First-principles data

Formula & Symmetry & Theory & Result & measured \\
\hline
Cu2ZnSnSe4 & I-42m & r²SCAN+rVV10 & volumetric mass density 5.72 g cm⁻³; decomposition energy (negative if stable) 11 meV/atom; E$_{coh}$ 3.48 eV/atom & density = 5.675 g/cm³ (stannite, 300 K, X-ray) \\
K2NiF4-type F$_{4}$K$_{2}$Zn & - & r²SCAN+rVV10 & volumetric mass density 3.47 g cm⁻³; decomposition energy (negative if stable) -3 meV/atom; E$_{coh}$ 3.92 eV/atom & - \\
AgHgRbTe$_{2}$ & I$\bar{4}$m2 & r²SCAN+rVV10 & volumetric mass density 6.83 g cm⁻³; decomposition energy (negative if stable) 21 meV/atom; E$_{coh}$ 2.47 eV/atom & - \\
Zr2Co2BiSb & P-4m2 & r²SCAN+rVV10 & volumetric mass density 9.21 g cm⁻³; decomposition energy (negative if stable) 3 meV/atom; E$_{coh}$ 5.15 eV/atom & - \\
B$_{2}$Fe$_{2}$Sc & I4/mmm & r2SCAN & volumetric mass density 5.69 g cm⁻³; decomposition energy (negative if stable) 61 meV/atom; E$_{coh}$ 5.63 eV/atom; N(E$_{F}$) 0.36 per eV per atom & - \\
RbThSbSe & R3m & r²SCAN+rVV10 & volumetric mass density 5.98 g cm⁻³; decomposition energy (negative if stable) 62 meV/atom; E$_{coh}$ 4.54 eV/atom & - \\
BrCGd$_{2}$ & R$\bar{3}$m & r²SCAN+rVV10 & volumetric mass density 7.93 g cm⁻³; E$_{coh}$ 5.58 eV/atom; N(E$_{F}$) 0.234 per eV per atom & - \\
AsVZr & Pnma & PBE & volumetric mass density 7.22 g cm⁻³; decomposition energy (negative if stable) -65 meV/atom; E$_{coh}$ 5.71 eV/atom; N(E$_{F}$) 0.55 per eV per atom & - \\